Calculated properties

crystal	space group	method	refractive index at long wavelengths	electronic permittivity	refractive index at 589 nm	birefringence at long wavelengths	birefringence at 589 nm	Abbe number
trigonal AmGaO₆Te	P3̄1c	r²SCAN shifted to the HSE06 gap	1.88	3.54	1.92	0.009	0.019	27
C4H5N3I2	P-1	r²SCAN+rVV10 shifted to the HSE06 gap	1.84	3.40	1.88	0.327	0.360	29
orthorhombic AlBaNaS₃	Pnma	r²SCAN shifted to the HSE06 gap	2.04	4.17	2.11	0.020	0.023	23
orthorhombic CaCsInO₃	Cmcm	r²SCAN shifted to the HSE06 gap	1.86	3.45	1.89	0.018	0.018	33